DFT results

[r2SCAN+rVV10] W(CO)6 adsorbed on amorphous Al2O3 with 7.2 F per nm², coverage 0.90 per nm², intact (remark: one small patch, and a learned potential made the glass; the surface is metastable, as it has a lower form): deformation energy of the surface = 0.23 eV, ΔE_def of the adsorbate = 0.11 eV, interaction energy of the strained adsorbate and surface in the distortion/interaction analysis = -1.30 eV, ΔEc,nl on adsorption (nonlocal dispersion term) = -0.40 eV
[r2SCAN+rVV10] Ge(111), with one H on each top Ge atom, etch step (*Ge)SiH2(OH) + HF(g) + H2O(g) → *GeH + H2O(g) + SiH2F(OH)(g) (HF breaking the last Si-Ge back bond, with H2O as the proton's relay), 1.25 nm² cell: ZPE(TS) − ZPE(adsorbed reactant) = 0.03 eV, transition-state ZPVE relative to that of the separated reactants = 0.19 eV, vibrational zero-point term in the energy of co-adsorption of both unreacted molecules = 0.16 eV, ZPE correction to the reaction energy (separated reactants → separated products) = 0.01 eV